Computed values

When the point defect $\mathrm{Ga_{Li}}$ in Heusler LiAg$_2$In (1/8 substitution) is calculated with GGA-PBE (remark: doubtful: it includes the strain energy of another functional's geometry), the substitution energy is 1.01 eV. We ran GGA-PBEsol on the point defect $\mathrm{V_{O}}^{0}$ (site 2 of 3) in orthorhombic tridymite (silica) (C222$_1$) (36-atom supercell) (remark: doubtful) and found that its maximum host-atom displacement is 0.951 Å. When the (11$\bar{2}$0) surface of MgSnSSe (R3m) (slab thickness = 3.9 Å) is calculated with DFT-LDA, the EA is 3.22 eV. When the (100) surface of RuIr2Si6 (I4/mmm) (7.9 Å film) is calculated with GGA-PBEsol, the average nearest-neighbour interatomic distance is 2.398 Å, the slab thickness between the outermost nuclei is 6.300 Å and the closest atom–atom distance is 2.369 Å.